Crystal; Symmetry; System; Theory; Remark; Enthalpy of formation [eV atom⁻¹]
Ga2GeSiO7; Cm; -; PBEsol; -; -2.11
CdGa2Sb2; Cmmm; -; PBE; doubtful: it includes the strain energy of another functional's geometry; 0.17
LiCuTa2O6; R3; -; SevenNet-l3i5 (machine-learned potential); -; -2.36
ordered W0.5Mo0.5Te2; P21/m; -; LDA; doubtful: it includes the strain energy of another functional's geometry; -0.14
InGaTe2; I222; -; vdW-DF; -; -0.36
SnSSe; C2/m; -; r2SCAN+rVV10; doubtful: it includes the strain energy of another functional's geometry; -0.52
NaAu2; Fd-3m; -; vdW-DF-cx; -; -0.27
MoSSe; P-3m1; ordered P-3m1 structure with 25% unlike-atom pairs; LDA; doubtful: it includes the strain energy of another functional's geometry; -0.91